compound & case & method & remark & shortest P-Zr bond length between adsorbate and surface [Å] & largest change in P–H bond distance upon adsorption [Å] \\
\hline
PH3 on fluorinated monoclinic ZrO2(-111) with 18.0 F/nm² & associative (non-dissociative) adsorption at 0.75 nm⁻² & r2SCAN+rVV10 & the surface is metastable, as it has a lower form; a bond of the surface opens & 2.97 & -0.013 \\